DFT results

gaseous Ru(CO)2(N2)⁻, doublet, anion of: dicarbonyl(dinitrogen)ruthenium / ωB97X-D3(BJ) / Hirshfeld spin population on the dinitrogen ligand 0.32